Compound & Space group & System & Functional & Density of states within about 0.4 eV of the Fermi level [states/eV per atom] \\
\hline
Mg2AuZn3 & Fmmm & - & HSE06 & 0.241 \\
intermetallic MgLa$_{2}$Sn$_{9}$ & P4/mmm, no. 123 & V$_\text{La}$ (q = 0), 24-atom simulation cell & r²SCAN & 0.476 \\